Calculated properties

Task: estimate the DFT-r2SCAN result for Ti5B6 (Cmmm) (remark: metallic, and in good metals electrons carry most of the heat).
Answer: electronic thermal conductivity by Wiedemann Franz at 300 K 43 W/(m K), bulk over shear modulus 1.04, longitudinal sound speed 10.6 km/s, transverse sound speed 6.89 km/s, mean sound speed 7.56 km/s, Debye temperature 1044 K and minimum lattice thermal conductivity 2.9 W/(m K)

Task: estimate the DFT-r2SCAN result for tetragonal CuGaNiPd (I-4m2) (remark: metallic, and in good metals electrons carry most of the heat).
Answer: electronic thermal conductivity by Wiedemann Franz at 300 K 170 W/(m K), bulk over shear modulus 2.99, longitudinal sound speed 5.15 km/s, transverse sound speed 2.48 km/s, mean sound speed 2.78 km/s, Debye temperature 357 K and minimum lattice thermal conductivity 1.0 W/(m K)

Task: estimate the DFT-r2SCAN result for tetragonal BCNiY (P4/nmm) (remark: metallic, and in good metals electrons carry most of the heat).
Answer: electronic thermal conductivity by Wiedemann Franz at 300 K 43 W/(m K), bulk over shear modulus 1.80, longitudinal sound speed 7.08 km/s, transverse sound speed 4.00 km/s, mean sound speed 4.45 km/s, Debye temperature 578 K and minimum lattice thermal conductivity 1.6 W/(m K)

Task: estimate the DFT-r2SCAN result for monoclinic C3Ta2Zr2 (C2/m) (remark: metallic, and in good metals electrons carry most of the heat).
Answer: electronic thermal conductivity by Wiedemann Franz at 300 K 37 W/(m K), bulk over shear modulus 1.47, longitudinal sound speed 6.45 km/s, transverse sound speed 3.85 km/s, mean sound speed 4.26 km/s, Debye temperature 531 K and minimum lattice thermal conductivity 1.4 W/(m K)

Task: estimate the DFT-r2SCAN result for tetragonal MgRh2Zn (P4/mmm) (remark: metallic, and in good metals electrons carry most of the heat).
Answer: electronic thermal conductivity by Wiedemann Franz at 300 K 120 W/(m K), bulk over shear modulus 2.15, longitudinal sound speed 5.41 km/s, transverse sound speed 2.90 km/s, mean sound speed 3.24 km/s, Debye temperature 401 K and minimum lattice thermal conductivity 1.1 W/(m K)

Task: estimate the r2SCAN+rVV10 result for La3ScO (Pm-3m) (remark: metallic, and in good metals electrons carry most of the heat).
Answer: electronic thermal conductivity by Wiedemann Franz at 300 K (r2SCAN) 24 W/(m K), bulk over shear modulus 1.88, longitudinal sound speed 4.13 km/s, transverse sound speed 2.30 km/s, mean sound speed 2.56 km/s, Debye temperature 256 K and minimum lattice thermal conductivity 0.55 W/(m K)

Q: What does DFT-r2SCAN give for orthorhombic NbPd4Ti (Pmmm) (remark: metallic, and in good metals electrons carry most of the heat)?
A: The electronic thermal conductivity by Wiedemann Franz at 300 K is 33 W/(m K), the bulk over shear modulus is 3.31, the longitudinal sound speed is 5.14 km/s, the transverse sound speed is 2.39 km/s, the mean sound speed is 2.69 km/s, the Debye temperature is 322 K and the minimum lattice thermal conductivity is 0.89 W/(m K).

Q: What does DFT-r2SCAN give for tetragonal Ga3IrRh2 (P4/mmm) (remark: metallic, and in good metals electrons carry most of the heat)?
A: The electronic thermal conductivity by Wiedemann Franz at 300 K is 50 W/(m K), the bulk over shear modulus is 2.97, the longitudinal sound speed is 5.11 km/s, the transverse sound speed is 2.46 km/s, the mean sound speed is 2.77 km/s, the Debye temperature is 345 K and the minimum lattice thermal conductivity is 0.98 W/(m K).

Task: estimate the DFT-r2SCAN result for CaYSe2 (P4/mmm) (remark: metallic, and in good metals electrons carry most of the heat).
Answer: electronic thermal conductivity by Wiedemann Franz at 300 K 31 W/(m K), bulk over shear modulus 1.58, longitudinal sound speed 5.10 km/s, transverse sound speed 2.99 km/s, mean sound speed 3.32 km/s, Debye temperature 339 K and minimum lattice thermal conductivity 0.73 W/(m K)

Task: estimate the r2SCAN+rVV10 result for rhombohedral InSb2Te4 (R-3m) (remark: metallic, and in good metals electrons carry most of the heat).
Answer: electronic thermal conductivity by Wiedemann Franz at 300 K (r2SCAN) 2.8 W/(m K), bulk over shear modulus 2.44, longitudinal sound speed 2.88 km/s, transverse sound speed 1.48 km/s, mean sound speed 1.66 km/s, Debye temperature 156 K and minimum lattice thermal conductivity 0.32 W/(m K)

Task: estimate the DFT-r2SCAN result for orthorhombic molybdenum diphosphide (Cmc2_1) (remark: metallic, and in good metals electrons carry most of the heat).
Answer: electronic thermal conductivity by Wiedemann Franz at 300 K 18 W/(m K), bulk over shear modulus 1.35, longitudinal sound speed 7.81 km/s, transverse sound speed 4.77 km/s, mean sound speed 5.27 km/s, Debye temperature 640 K and minimum lattice thermal conductivity 1.6 W/(m K)

Task: estimate the DFT-r2SCAN result for NaTl-type InNa (remark: metallic, and in good metals electrons carry most of the heat).
Answer: electronic thermal conductivity by Wiedemann Franz at 300 K 26 W/(m K), bulk over shear modulus 1.62, longitudinal sound speed 3.32 km/s, transverse sound speed 1.93 km/s, mean sound speed 2.14 km/s, Debye temperature 220 K and minimum lattice thermal conductivity 0.47 W/(m K)